freestanding (011)-oriented ZrO$_2$ thin film 8 cation layers thick, cut from the ferroelectric orthorhombic Pca2_1 phase, c-axis polarization, 1 × (+O²⁻ at the positive face, −O²⁻ at the negative face) per 38 Å² | r²SCAN on r²SCAN+rVV10 geometries (remark: not checked against measurements; includes the effect of the field from its faces' net charge; the bare film is only metastable; it may have no barrier to the lower form; only metastable) | ΔE per added surface charge pair vs. the bare slab (ΔE < 0 is favorable) 0.044 eV